DFT results

Q: What does HSE06 give for an interstitial O2 in amorphous InGaZnO_x (In:Ga:Zn = 1:1:4) (at a site next to a void, relaxing in charge state 0 to triplet O2 with one O–Zn bond of 2.48 Å and the other O not bonded to any metal, Fermi level at the CBM, relative to O2 gas) (remark: a learned potential made the glass; not checked against measurements, and a related check on crystals missed; without dispersion; one site in one model)?
A: The formation energy of the defect in the 0 charge state is 1.04 eV, the formation energy of the defect in the -1 charge state is 0.39 eV and the formation energy of the defect in the -2 charge state is -0.07 eV.

Task: estimate the r2SCAN on r2SCAN+rVV10 geometries result for a C atom (in C8H20N2Si; bonded to 2 H, N and C; one of 4 alike) of reacted SiH2(NEt2)2 (split into C8H20N2Si (on Ru) and 2 × H (on Ru)) on adsorbate-free Ru (0001) facet (adsorbed at a surface density of 0.63 × 10¹⁴ per cm²) (remark: other products may be lower).
Answer: initial-state Bader charge of C (no core hole) 0.38 e, Bader charge on C in the core-hole state, including the charge of the hole -0.73 e, extra electrons in the adsorbate's Bader volumes with the core hole relative to the ground state (overestimate of charge transfer) 0.51 and full span of initial-state C 1s XPS shifts within the set of like atoms (highest − lowest) 0.22 eV